When Ba6In5N [#167] is calculated with r2SCAN, the plasma frequency is 0.67 eV, the rms Fermi velocity is 1.81 ×10⁵ m/s, the resistivity times mean free path is 224 ×10⁻¹⁶ Ω m², the lowest plasma frequency is 0.66 eV, the highest plasma frequency is 0.68 eV and the resistivity times mean free path along best axis is 220 ×10⁻¹⁶ Ω m².